Simulation summary

Crystal, Space group, Method, Average volume per atom [Å^3/atom]
CuPt-ordered InGaSb₂, R3m, HSEsol, 31.0
K₄ThO₄, C2/m, DFT (r2SCAN), 20.9